Computed values

crystal & space group & functional & density of states at the Fermi energy [per eV per atom] \\
\hline
Sr2Pd3AlSn4 & P-4m2 & r²SCAN & 0.40 \\
FeCo6Al5 & Cmmm & r²SCAN & 0.31 \\
NiBiSb & Pmn21 & r²SCAN & 0.46 \\
Sc4SbPTe2 & P2/m & r²SCAN & 0.50 \\
AgRh2F12 & P-1 & r²SCAN+rVV10 & 0.17 \\
HfGe2 & Cmcm & r²SCAN & 0.26 \\
TaW & Fd-3m & r²SCAN & 0.73 \\
Y3Rh7As4 & C2/m & r²SCAN & 0.59 \\
Sr4ZnGa2 & I4/mmm & r²SCAN & 0.57 \\
Pa5Zr & C2/m & r²SCAN & 1.75 \\
TiV2W5 & I4/mmm & r²SCAN & 0.88 \\
Ni2Rh2Zn & C2/m & r²SCAN & 0.82 \\